First-principles data

compound	space group	functional	result
Fe1 O6 Sr2 Tc1	No. 87	r2SCAN+U	electrons per atom (filled shells, Fe 3d) 5.7; band centre from the Fermi level (filled shells, Fe 3d) -6.56 eV; electrons per atom (filled shells, Tc 4d) 4.6; band centre from the Fermi level (filled shells, Tc 4d) -4.76 eV; electrons per atom (filled shells, O 2p) 5.1; band centre from the Fermi level (filled shells, O 2p) -3.82 eV
Fe1 Hf1 Ir4 Zn2	No. 123	r²SCAN	electrons per atom (filled shells, Hf 5d) 3.2; band centre from the Fermi level (filled shells, Hf 5d) -3.46 eV; electrons per atom (filled shells, Fe 3d) 6.4; band centre from the Fermi level (filled shells, Fe 3d) -3.82 eV; electrons per atom (filled shells, Ir 5d) 8.2; band centre from the Fermi level (filled shells, Ir 5d) -2.90 eV
Al1 Ga3 Ge2 Y3	No. 189	r²SCAN	electrons per atom (filled shells, Y 4d) 2.2; band centre from the Fermi level (filled shells, Y 4d) -2.78 eV; electrons per atom (filled shells, Ga 4s) 1.1; band centre from the Fermi level (filled shells, Ga 4s) -6.76 eV; electrons per atom (filled shells, Ga 4p) 2.1; band centre from the Fermi level (filled shells, Ga 4p) -3.82 eV
C2H12Br4HgN2O	No. 11	r2SCAN+rVV10	electrons per atom (filled shells, C 2p) 2.9; band centre from the valence band top (filled shells, C 2p) -5.58 eV; electrons per atom (filled shells, O 2p) 5.0; band centre from the valence band top (filled shells, O 2p) -4.37 eV; electrons per atom (filled shells, Br 4p) 5.6; band centre from the valence band top (filled shells, Br 4p) -0.91 eV
B6 Nb1 Ta4	No. 65	r²SCAN	electrons per atom (filled shells, Ta 5d) 3.9; band centre from the Fermi level (filled shells, Ta 5d) -3.67 eV; electrons per atom (filled shells, Nb 4d) 4.1; band centre from the Fermi level (filled shells, Nb 4d) -4.43 eV; electrons per atom (filled shells, B 2p) 2.5; band centre from the Fermi level (filled shells, B 2p) -5.38 eV
N2 Sc1 Y1	No. 166	r²SCAN	electrons per atom (filled shells, Y 4d) 1.5; band centre from the valence band top (filled shells, Y 4d) -2.36 eV; electrons per atom (filled shells, Sc 3d) 1.3; band centre from the valence band top (filled shells, Sc 3d) -2.16 eV; electrons per atom (filled shells, N 2p) 4.2; band centre from the valence band top (filled shells, N 2p) -2.13 eV
Cl7 Lu3 S1	No. 156	r2SCAN+rVV10	electrons per atom (filled shells, Lu 5d) 1.7; electrons per atom (filled shells, Lu 4f) 14; band centre from the valence band top (filled shells, Lu 4f) -3.13 eV; electrons per atom (filled shells, S 3p) 4.6; band centre from the valence band top (filled shells, S 3p) -0.60 eV; electrons per atom (filled shells, Cl 3p) 5.4
As2 Mn1 W1	No. 31	r²SCAN	electrons per atom (filled shells, W 5d) 5.2; band centre from the Fermi level (filled shells, W 5d) -2.93 eV; electrons per atom (filled shells, Mn 3d) 5.7; band centre from the Fermi level (filled shells, Mn 3d) -3.00 eV; electrons per atom (filled shells, As 4s) 1.6; band centre from the Fermi level (filled shells, As 4s) -12.05 eV
Br1 P1 Si1	No. 31	r2SCAN+rVV10	electrons per atom (filled shells, Si 3p) 2.3; electrons per atom (filled shells, P 3p) 3.7; band centre from the valence band top (filled shells, P 3p) -2.45 eV; electrons per atom (filled shells, Br 4p) 5.3; band centre from the valence band top (filled shells, Br 4p) -2.26 eV
F9 Li1 Rb3 Tl2	No. 164	r²SCAN	electrons per atom (filled shells, Rb 4p) 6.0; band centre from the Fermi level (filled shells, Rb 4p) -10.70 eV; electrons per atom (filled shells, Tl 6s) 0.9; band centre from the Fermi level (filled shells, Tl 6s) -6.06 eV; electrons per atom (filled shells, Tl 6p) 0.6; band centre from the Fermi level (filled shells, Tl 6p) -5.89 eV
Ga4 Yb1	No. 139	r²SCAN	electrons per atom (filled shells, Yb 5d) 1.7; band centre from the Fermi level (filled shells, Yb 5d) -4.25 eV; electrons per atom (filled shells, Yb 4f) 13.8; band centre from the Fermi level (filled shells, Yb 4f) -0.46 eV; electrons per atom (filled shells, Ga 4s) 1.0; band centre from the Fermi level (filled shells, Ga 4s) -7.06 eV
LaSnSb	Cmcm	r2SCAN+rVV10	electrons per atom (filled shells, La 5d) 2.3; electrons per atom (filled shells, La 4f) 0.2; band centre from the Fermi level (filled shells, La 4f) -1.52 eV; electrons per atom (filled shells, Sn 5s) 1.5; band centre from the Fermi level (filled shells, Sn 5s) -6.90 eV; electrons per atom (filled shells, Sn 5p) 2.5
vanadium tetrafluoride (VF4)	No. 65	r2SCAN+U+rVV10	electrons per atom (filled shells, V 3d) 2.7; band centre from the valence band top (filled shells, V 3d) -3.51 eV; electrons per atom (filled shells, F 2p) 5.5; band centre from the valence band top (filled shells, F 2p) -3.62 eV
Bi1 In1 S3	No. 62	r2SCAN+rVV10	electrons per atom (filled shells, S 3p) 4.6; band centre from the valence band top (filled shells, S 3p) -2.01 eV
Hf2SbTe2	P21/m	r2SCAN+rVV10	electrons per atom (filled shells, Te 5s) 1.7; band centre from the Fermi level (filled shells, Te 5s) -11.77 eV; electrons per atom (filled shells, Te 5p) 4.3; band centre from the Fermi level (filled shells, Te 5p) -3.38 eV
Al1 Cu2 Zr3	No. 123	r²SCAN	electrons per atom (filled shells, Zr 4d) 3.2; band centre from the Fermi level (filled shells, Zr 4d) -1.91 eV; electrons per atom (filled shells, Cu 3d) 9.6; band centre from the Fermi level (filled shells, Cu 3d) -3.37 eV; electrons per atom (filled shells, Al 3p) 2.3; band centre from the Fermi level (filled shells, Al 3p) -2.57 eV